crystal, theory, remark, result, experiment
Pm-3n Nb3Sn(111) on P63/mmc Pt2Si3(0001), r2SCAN+rVV10, -, ideal work of separation (W_sep) 4.01 J/m2; minimum atom–atom distance between film and substrate 2.69 angstrom; work function difference (film minus the substrate) -0.66 eV, -
I-42d SiO2(110) on C2/c Ta2O5(111), r2SCAN+rVV10 with HSE06 band edges, -, valence-band offset (film minus the substrate) -0.97 eV; conduction-band offset (film minus the substrate) 2.17 eV, "the interface of SiO2 with Ta2O5: conduction band offset 3.1 eV (in size, film)"
1L MoSe2 covered by a-Y2O3, r2SCAN with hybrid band edges, a learned potential made the glass; this method failed its lab check, conduction-band offset (insulator minus the semiconductor) 2.875 eV; valence-band offset (semiconductor minus the insulator) 0.791 eV, -
PtGe2(110) (Pnnm) deposited on BaBiO3(111) (C2/m), r2SCAN+rVV10, this method failed a lab check: work of separation, ideal work of separation (W_sep) 1.71 J/m2, -